compound; space group; system; method; remark; result
tetragonal MnAgAl₂(110) slab; P4/mmm; 5.9 Å thick; PBEsol; doubtful; "DOS within ~0.2 eV of EF 0.540 states/eV per atom; spin polarisation in the vicinity of the Fermi level -23.85 %"
ScCr2Te4; C2/m; (001) surface, 12.2 Å film; LDA; -; work function 5.09 eV
BaCaCu2Si2; P-3m1; (11-20) surface, 6.1 Å film; r2SCAN; -; work function 2.97 eV
orthorhombic Ti₅VGa₆; Immm; -; PET-OMat-S (machine-learned potential); without LO-TO splitting; highest-frequency Γ mode without LO–TO splitting 274 cm⁻¹
cubic LaScGa₂(110) slab; Fm3̄m; 12.5 Å thick; r2SCAN; -; calculated bandgap 0.00 eV
La2ZnIn; P4/mmm; neutral In-on-Zn antisite, 32-atom cell, from the pure elements; vdW-DF3-opt1; doubtful: it includes the strain energy of another functional's geometry; E_form -0.46 eV
tetragonal Ni₆SiSb; P4/mmm; Bi on the Sb site, 1-in-4 replacement; r2SCAN; -; "a 3.611 Å; length of lattice vector c 7.126 Å; average distance from the dopant site to its 12 nearest neighbors 2.646 Å; relative change in mean atomic volume 1.103 %"
tetragonal Ti₅TaIn₄(101) slab; P4/mmm; 11.7 Å thick; r²SCAN+D3(BJ)-ATM; -; DOS within ~0.2 eV of EF 1.025 states/eV per atom